When the H$_{3}$O⁺-assisted cleavage of the Si–N bond of Si(NHSiH$_{3}$)(OH)$_{2}$-NHSiH$_{3}$ (a Si3N4 model cluster) by HF in water (associative route in 1 M pre-associated etchant with 3 extra explicit solvent waters) is calculated with ωB97M-V/SMD//B3LYP-D4 (remark: this method missed its lab check), the relative electronic energy of the second intermediate (adduct, separated reactants set to zero) is -106.1 kJ/mol, the second-step (H transfer) transition-state electronic energy relative to the reactants at infinite separation is -91.4 kJ/mol and the electronic energy of adduct INT3 minus the sum of the electronic energies of the isolated reactants is -132.9 kJ/mol.